According to r2SCAN, a Zn atom (bonded to 4 O; 3.31 Å from the defect) at an O vacancy holding one H (charge -1; as H on metal; the missing O was bonded to 1 In, 1 Ga and 1 Zn; nearest metals Ga at 1.4 Å, In at 1.7 Å, Zn at 2.2 Å, Zn at 3.3 Å and In at 3.5 Å) in amorphous-phase InGaZnO4 (remark: such values missed their lab check; a learned potential made the glass; metals trap two of the electrons, and in HSE06 such forms are almost never as stable as charge +1) has a quadrupole coupling C_Q of ⁶⁷Zn of 17.1 MHz and a field-gradient asymmetry η of 0.23.